Simulation summary

* O-precovered Ru(0001) (0.25 ML, hcp sites, 2×2), surface Ru atom (bonded to O and 9 Ru, and to 2 C and Co of the adsorbate; 1.0 Å below the adsorbate-free surface's top heavy atom) beside reacted dicobalt hexacarbonyl tert-butylacetylene (split into C12H9Co2O6 (on O and Ru) and H (on Ru)), surface concentration Γ = 0.57 nm⁻²: PBEsol ΔSCF on r2SCAN+rVV10 geometries (remark: its lab check passed, but had no case like this; other products may be lower) core-level Ru 3d5/2 binding energy (from the Fermi level, calibrated to one measured line) 280.13 eV, core-level Ru 3d5/2 binding-energy shift (relative to the substrate's own line) 0.14 eV